formula & system & functional & vertical ionization energy [eV] & adiabatic ionization energy [eV] \\
\hline
gaseous EtSH & name: ethanethiol & PBE0-D3(BJ)//ωB97X-D3(BJ) & 9.15 & 9.05 \\